## ScLaGe in I4/mmm, tetragonal, (101) surface, La-terminated, with Ge beneath
r²SCAN results
work function Φ: 2.5 eV

## AlMgSi in Pnma, orthorhombic, (101) surface, MgSi-terminated, with Mg beneath
r²SCAN results
work function Φ: 3.7 eV

## Bi3La5 in P63/mcm, hexagonal, (10-11) surface, Bi-terminated, with La beneath
r²SCAN+rVV10 results
work function Φ: 3.0 eV

## Nb2S3 in P21/m, monoclinic, (20-1) surface, S-terminated, with a half layer of S, a half layer of Nb and 2 Nb beneath
r²SCAN results
work function Φ: 5.1 eV

## MnBaSb2 in I4/mmm, tetragonal, (105) surface, Sb-terminated, with Mn beneath
r²SCAN+rVV10 results
work function Φ: 3.8 eV

## W3Ti in Fm-3m, cubic, (111) surface, W-terminated, with W and W beneath
r²SCAN results
work function Φ: 4.3 eV

## TiTa2AlC2 in P63/mmc, (0001) surface, ending in Al over Ta
r²SCAN results
work function Φ: 4.2 eV

## 6H-Ir2FeBa3O9, (10-11) surface, Fe-terminated, with Ba2O6 beneath
r²SCAN results
work function Φ: 3.9 eV

## Al8Cu4U in I4/mmm, tetragonal, (110) surface, terminated by 2 Cu, with 2 Al beneath
r²SCAN results
work function Φ: 4.2 eV

## Pd6Te in R-3m, rhombohedral, (10-11) surface, Pd-terminated, with Pd, Pd and Pd beneath
r²SCAN results
work function Φ: 4.8 eV

## AgPt5Si in P4/mmm, tetragonal, (101) surface, Pt-terminated, with Pt and Pt beneath
r²SCAN results
work function Φ: 5.1 eV

## Sc3NiC4 in Immm, (100) surface, ending in Sc3NiC4 over Sc3NiC4
r²SCAN results
work function Φ: 3.9 eV

## Ga2Pd3NiLa2 in P3m1, trigonal, (0001) surface, Ni-terminated, with Ga beneath
r²SCAN results
work function Φ: 4.4 eV

## Al8Ni4Y in I4/mmm, tetragonal, (110) surface, terminated by a half layer of YNi2, with 2 Al beneath
r²SCAN results
work function Φ: 3.4 eV

## delta-Al3FeSi2 in Pbcn, orthorhombic, (001) surface, Al-terminated, with Al and Si beneath
r²SCAN results
work function Φ: 4.7 eV

## HgPd5Se in P4/mmm, tetragonal, (100) surface, Pd3Se-terminated, with Pd2Hg beneath
r²SCAN results
work function Φ: 4.9 eV